Calculated properties

We ran r²SCAN+rVV10 on Au6Cd7F2 (space group No. 71) and found that its ΔEf is -0.61 eV per atom.

When Cu3Ge4As7 (space group R3) is calculated with GGA-PBEsol, the PBEsol orientation-averaged coefficient of linear thermal expansion α at 300 K in the full quasiharmonic approximation is 6.4 ×10⁻⁶ K⁻¹ and the PBEsol percentage of the other modes' thermal expansion cancelled at 300 K by phonons that stiffen on expansion is 26 %.

When KAcSiTe4 (space group No. 4) is calculated with r²SCAN+rVV10, the largest principal effective mass of holes is 8.29 mₑ, the splitting between the top two valence bands at the VBM is 0.25 eV, the smallest vertical gap to the next band up among states near the conduction band edge is 0.17 eV and the minimum VB1–VB2 splitting over states near the VBM is 0.13 eV.

We ran GGA-PBEsol on rhombohedral MoB2 and found that its ΔEf is -0.49 eV per atom. When MoB2 (hexagonal, P6/mmm) is measured, the formation enthalpy is -96.3 kJ/mol (298 K).

We ran r²SCAN+rVV10 on Y2O2(CN2) (space group No. 164) and found that its frequency of the lowest-lying optical mode is 120 cm-1, its maximum phonon frequency ω_max at Γ (with NAC) is 2229 cm-1 and its total hyperbolic bandwidth is 243 cm-1.

We ran r2SCAN meta-GGA on Ag3O (space group P-3m1) and found that its theoretical density is 9.44 g/cm³, its energy above the convex hull of competing phases is 126 meV per atom, its cohesive energy (E_coh) is 2.86 eV per atom and its electronic DOS g(EF) is 0.52 per eV per atom.

We ran r2SCAN meta-GGA on ZrZnAl2 (space group No. 139) and found that its volume is 17.1 A^3/atom.

We ran r2SCAN meta-GGA on SrPtSiN (space group P4/nmm) and found that its ΔEf is -1.16 eV per atom.

When ZrGeSb (space group No. 129) is calculated with anisotropic Eliashberg theory in PBEsol, the anisotropic Eliashberg Tc is 0.0 K.

When Na2LiAlF6 (space group P21/c) is calculated with r²SCAN+rVV10, the magnetic moment is 0.00 Bohr magnetons per atom.

We ran r2SCAN meta-GGA on Be2Al7C (space group P-3m1) and found that its volume is 13.6 A^3/atom.

When KNaNb2O6 (space group No. 146) is calculated with a switching path (energies and Berry phases in r²SCAN+rVV10), the intrinsic ferroelectric switching field Esw is 2.9 MV/cm.